α-alumina, Pt interstitial, charge -1, spin 1/2, about C1 symmetry, nucleus: Al with 4 O at 1.77 to 2.00 Å, 2.29 Å from the atom with the most spin by HSE06 (remark: this charge is never the stable one; the isotropic part lacks core polarization) => aluminum-27 A-tensor principal value closest to zero 119 MHz, intermediate-magnitude principal value of the ²⁷Al hyperfine tensor 119 MHz, largest-magnitude principal value of the ²⁷Al hyperfine tensor 137 MHz
aluminum nitride, defect pair of Hf at the Al position and Hf at the Al position, charge 0, spin 1, about Cs symmetry, nucleus: Al with 4 N at 1.80 to 1.90 Å, 3.28 Å from the atom with the most spin by HSE06 (remark: the ground state is unsure; the isotropic part lacks core polarization) => aluminum-27 A-tensor principal value closest to zero 33.6 MHz, intermediate-magnitude principal value of the ²⁷Al hyperfine tensor 34.1 MHz, largest-magnitude principal value of the ²⁷Al hyperfine tensor 39.9 MHz